Simulation summary

## GaHgLa (space group P63mc)
r²SCAN results
theoretical energy gap: 0.00 eV

## NbAg3Se4 (space group P-43m), gap: HSE06, wavelength: 589, thickness: 500
r2SCAN+rVV10 with independent particles and HSE06's gap results
high-frequency dielectric constant ε∞ in the independent-particle approximation: 6.26

## Re2WO6 (space group Pbcn)
r²SCAN results
net magnetic moment μ: 0.00 μ_B/atom

## Fe3K8S8 (space group C2)
r²SCAN results
E_form: -1.16 eV per atom

## cesium pentazolate (space group Cm)
HSE06 results
E_form: 0.04 eV per atom

## CuBaB2O5 (space group Pmmm)
r²SCAN results
ρ: 4.21 g/cm³
energy above the convex hull of competing phases: 69 meV atom⁻¹
cohesive energy Ec: 5.96 eV per atom

## PdNaK (space group Pnma), start: r²SCAN
G0W0@r2SCAN results
minimum direct band gap Eg (G0W0 on r2SCAN): 0.89 eV
G₀W₀/r²SCAN gap difference Eg(direct) − Eg(fundamental): 0.19 eV

## Ac2NiPdO6 (space group R-3)
r2SCAN+rVV10 results
ρ: 9.46 g/cm³
energy above the convex hull of competing phases: -27 meV atom⁻¹
cohesive energy Ec: 5.83 eV per atom

## CaSrSi2N4 (space group C2)
r²SCAN results
ρ: 3.96 g/cm³
cohesive energy Ec: 5.42 eV per atom

## holmium(III) hydroxide (space group Imm2)
HSE06 results
remark: 4f levels left out
theoretical energy gap: 6.26 eV

## KTlMnCl6 (space group Pc)
r2SCAN+rVV10 results
E_form: -1.46 eV per atom

## Li2Tl2SnTe4 (space group Fmm2)
r2SCAN+rVV10 results
ρ: 6.44 g/cm³
energy above the convex hull of competing phases: 19 meV atom⁻¹
cohesive energy Ec: 2.97 eV per atom

## Ag2O3 (space group Fdd2)
GGA-PBE results
E_form: 0.03 eV per atom
lab value: formation enthalpy 33.9 kJ/mol (298 K)

## CuAu3 (space group Pm-3m)
r²SCAN results
ρ: 16.85 g/cm³
energy above the convex hull of competing phases: 6 meV atom⁻¹
cohesive energy Ec: 3.56 eV per atom
total density of states (TDOS) at EF: 0.27 per eV per atom

## SnP2S6 (space group R3)
HSE06+D3 results
theoretical direct band gap: 2.44 eV
ρ: 3.20 g/cm³
energy above the convex hull of competing phases: -45 meV atom⁻¹

## TaBr2F2 (space group Cmce)
r2SCAN+rVV10 results
ρ: 5.29 g/cm³
energy above the convex hull of competing phases: 176 meV atom⁻¹
cohesive energy Ec: 4.65 eV per atom